CuPt-ordered InP0.5As0.5 (space group No. 160), (11-20) surface plane, slab thickness = 4.2 Å by PBE+D4 → ionization potential 5.20 eV
zabuyelite (Li2CO3) (space group No. 15), (001) surface plane, slab thickness = 11.5 Å by GGA-PBE → ionization potential 6.04 eV
TaInO4, thin film exposing the (001) face, ≈8 Å thick, O → Se substitution at the outermost O sites by revTPSS → ionization potential 5.96 eV
ZrPbBr6 (space group No. 149), atomically thin sheet, 2 ML by r2SCAN+D3(BJ) → ionization potential 7.23 eV
TiSiO4 (space group No. 65), (010) surface plane, slab thickness = 9.5 Å by HSEsol → ionization potential 8.47 eV
galena (PbS), (001) surface plane, slab thickness = 11.8 Å by HSE06@PBE → ionization potential 4.64 eV [measured: PbS (Fm-3m): ionisation energy 5 eV (photoemission threshold)]
ordered PbS0.6Se0.4 (space group No. 71), (010) surface plane, slab thickness = 9.2 Å by GGA-PBE → ionization potential 4.50 eV
tetragonal zircon BiVO4 (space group I41/amd), (110) surface, 10.5 Å film by r²SCAN → ionization potential 7.99 eV
monoclinic GaInO3, (100) surface plane, slab thickness = 6.4 Å by GGA-PBE → ionization potential 6.84 eV
Ga3PAs2 (space group No. 186), (10-10) surface plane, slab thickness = 6.8 Å by GGA-PBEsol → ionization potential 5.01 eV
HgK4P2 (space group No. 166), (11-20) surface plane, slab thickness = 5.6 Å by GGA-PBEsol → ionization potential 2.15 eV
CaZnF4 (space group I41/a), (001) surface, 11.2 Å film by HSE06@PBE → ionization potential 10.32 eV
w-AlN, (10-10) surface plane, slab thickness = 13.5 Å by PW91 → ionization potential 5.69 eV [measured: AlN (P63mc): ionisation energy 9.5 eV (air-exposed epitaxial film, unchanged after sputter and anneal, synchrotron ARUPS)]
Pb2TeS (space group R-3m), (11-20) surface, 4.4 Å film by optB88-vdW → ionization potential 4.84 eV
PtPBr (space group No. 156), atomically thin sheet, 5 ML by optB88-vdW (remark: doubtful) → ionization potential 5.23 eV
Al2MgH8, neutral vacant Al site in a sheet, 44 atoms per supercell by HSE06@PBE (remark: doubtful) → ionization potential 6.80 eV
Cd2BeMg2Te5 (space group No. 160), (11-20) surface plane, slab thickness = 6.8 Å by GGA-PBE → ionization potential 5.49 eV
NbTaLi2O6 (space group No. 148), (11-20) surface plane, slab thickness = 10.3 Å by GGA-PBEsol → ionization potential 7.03 eV
TlSe-type TlInS2 (space group I4/mcm), (100) surface, 15.5 Å film by GGA-PBEsol → ionization potential 5.69 eV
GaTlSe2 (space group No. 140), (100) surface plane, slab thickness = 7.8 Å by DFT-LDA → ionization potential 5.89 eV
CdHg2SeTe2 (space group P3m1), (11-20) surface, 6.9 Å film by r2SCAN+rVV10 → ionization potential 5.33 eV
SnGeSb2Se2Te3 (space group No. 8), (010) surface plane, slab thickness = 11.8 Å by GGA-PBEsol → ionization potential 4.57 eV
ordered Ba0.5Sr0.5F2 (space group No. 166), (11-20) surface plane, slab thickness = 6.4 Å by revTPSS → ionization potential 6.17 eV
InScO3 (space group No. 161), (11-20) surface plane, slab thickness = 8.0 Å by SCAN → ionization potential 6.68 eV